Simulation summary

We ran r2SCAN on an O atom (bonded to 1 In, 1 Ga and 2 Zn; 3.55 Å from the defect) at an O vacancy holding two H (charge +2; as one H on metal and a hydroxyl; the missing O was bonded to 1 In, 1 Ga and 1 Zn; nearest metals Ga at 1.8 Å, In at 2.4 Å, Zn at 2.5 Å, Zn at 3.0 Å and Ga at 3.6 Å) in amorphous InGaZnO4 (remark: such values missed their lab check; a learned potential made the glass) and found that its ¹⁷O quadrupolar coupling constant C_Q is 1.75 MHz and its EFG asymmetry parameter η is 0.52.